r²SCAN+rVV10 predicts that NbRhSn in F-43m has a D_calc of 8.97 g/cc, a ΔE vs. competing phases of -149 meV atom⁻¹ and a cohesive energy of the solid of 5.89 eV/atom. Experimentally, NbRhSn (F-43m) has a density of 9.06 g/cm³ (AgAsMg type, powder, X-ray density).